First-principles data

[AM05] Au3GaAlSb5 in R3m, on the lattice of In3GaAlSb5: computed energy gap = 0.0 eV